Calculated properties

[PBEsol] cubic Ta(111) surface (space group No. 229), 7.6 Å film: surface energy γ = 3.0 J m-2 [observed: Ta (Im-3m): mean surface energy 2.5 J/m² (solid at melting point)]
[PBE+D3(BJ)] Cs₂SnI₆ double perovskite(111) surface, 20.0 Å film (remark: doubtful: it includes the strain energy of another functional's geometry): surface energy γ = 0.1 J m-2
[PBE+D3(BJ)] monoclinic InGa₃P₄(010) surface (space group No. 8), 3.9 Å film (remark: doubtful: it includes the strain energy of another functional's geometry): surface energy γ = 0.8 J m-2
[PBE] rhombohedral GaAlPSb(112̄0) surface (space group No. 160), 6.2 Å film (remark: doubtful: it includes the strain energy of another functional's geometry): surface energy γ = 0.6 J m-2
[PBEsol] CuPt-ordered InAlP2 (space group R3m), (11-20) surface, 10.1 Å film (remark: doubtful: it includes the strain energy of another functional's geometry): surface energy γ = 0.8 J m-2
[PBE] monoclinic BaCa₅(010) surface (space group No. 12), 12.0 Å film: surface energy γ = 0.5 J m-2
[PET-MAD-S 1.6 (machine-learned potential)] Ta3B4 (space group Immm), (010) surface, 6.5 Å film: surface energy γ = 3.9 J m-2
[PBE] bcc Fe (space group Im-3m), (001) surface, 4.3 Å film: surface energy γ = 2.5 J m-2 [observed: Fe (Im-3m): mean surface energy 2.1 J/m² (generally measured just below the melting point)]
[PBE] rhombohedral CoAuSi₄(112̄0) surface (space group No. 166), 3.9 Å film: surface energy γ = 1.1 J m-2
[PBEsol] hexagonal MgYAg(101̄0) surface (space group No. 189), 6.5 Å film: surface energy γ = 1.2 J m-2
[r²SCAN] α-PbO2-type TiO₂(010) surface, 5.6 Å film: surface energy γ = 1.1 J m-2 [observed: TiO2 (rutile, P42/mnm): mean surface energy 2.2 J/m² (calorimetry)]
[PBEsol] OsSbS (space group P21/c), (001) surface, 5.8 Å film: surface energy γ = 1.3 J m-2
[vdW-DF-cx] AlTaN2O (space group Cc), (010) surface, 9.2 Å film (remark: doubtful: it includes the strain energy of another functional's geometry): surface energy γ = 1.8 J m-2
[PBEsol] Zr2PdZn (space group P4/mmm), (110) surface, 4.8 Å film: surface energy γ = 1.8 J m-2
[PBEsol] TaC (space group F-43m), (110) surface, 13.6 Å film: surface energy γ = 2.4 J m-2 [observed: TaC (phase not stated): mean surface energy 1.29 J/m² (1373 K)]
[PET-OMat-S (machine-learned potential)] rhombohedral Ba₂N(112̄0) surface (space group No. 166), 9.8 Å film: surface energy γ = 0.2 J m-2
[PBE+D3(BJ)] orthorhombic GaAl₂P₂As(010) surface (space group No. 44), 17.8 Å film (remark: doubtful: it includes the strain energy of another functional's geometry): surface energy γ = 1.2 J m-2
[PET-MAD-S 1.6 (machine-learned potential)] rock-salt HfN(110) surface (space group No. 225), 11.3 Å film: surface energy γ = 2.8 J m-2
[PBEsol] rhombohedral PtCoOSe(112̄0) surface (space group No. 160), 6.1 Å film: surface energy γ = 0.7 J m-2
[PBE] orthorhombic Si₂N₂O(010) surface (space group No. 36), 5.5 Å film (remark: doubtful: it includes the strain energy of another functional's geometry): surface energy γ = 2.0 J m-2
[rev-vdW-DF2] fluorite-type NiSi₂(111) surface, 15.6 Å film (remark: doubtful: it includes the strain energy of another functional's geometry): surface energy γ = 1.2 J m-2
[PBEsol] B2 TiZn(110) surface (space group No. 221), 6.6 Å film: surface energy γ = 2.1 J m-2
[MEAM (force field)] fcc Co(001) surface, 8.7 Å film: surface energy γ = 2.3 J m-2 [observed: Co (Fm-3m): mean surface energy 1.95 J/m² (solid at melting point)]
[PBE] monoclinic IrCoGeSi(001) surface (space group No. 4), 9.6 Å film: surface energy γ = 1.4 J m-2
[PBE] tetragonal WIrO₄(100) surface (space group No. 113), 9.2 Å film: surface energy γ = 1.1 J m-2
[MEAM (force field)] 3C-AlN(110) surface, 9.2 Å film: surface energy γ = 1.8 J m-2
[PBE] β-Si₃N₄(0001) surface, 5.9 Å film: surface energy γ = 2.6 J m-2 [observed: Si3N4 (phase not stated): mean surface energy 1.8 J/m² (clean powder)]
[MEAM (force field)] rock-salt TiN(110) surface, 10.5 Å film: surface energy γ = 3.3 J m-2
[SevenNet-0 (machine-learned potential)] tetragonal LaCoSi(100) surface (space group No. 129), 8.1 Å film: surface energy γ = 1.0 J m-2
[RPBE] monoclinic Ti₂GeSi₃(001) surface (space group No. 13), 8.6 Å film (remark: doubtful: it includes the strain energy of another functional's geometry): surface energy γ = 1.5 J m-2
[PBE] orthorhombic BaF₂(010) surface (space group No. 62), 8.2 Å film: surface energy γ = 0.4 J m-2 [observed: BaF2 (phase not stated): surface energy 0.28 J/m² (78 K)]
[PBEsol] orthorhombic Ta₃CN₂(010) surface (space group No. 38), 4.6 Å film: surface energy γ = 3.5 J m-2